First-principles data

Within r²SCAN, monoclinic HfZrV4Mo2C6 [No. 6] is found to have a mean distance d_avg of the 3 nearest atoms from the V site of 2.036 Å.

monoclinic V4PbSiN2 [No. 10] was studied in GGA-PBEsol, where its mean distance d_avg of the 3 nearest atoms from the V site equals 1.994 Å.

monoclinic HfZrVN2 [No. 8] was studied in r²SCAN, where its mean distance d_avg of the 3 nearest atoms from the V site equals 2.002 Å.